Simulation summary

MS2 gives Ag2CuSn (Pm, No. 6) (remark: doubtful: it includes the strain energy of another functional's geometry) a formation energy of 0.00 eV per atom.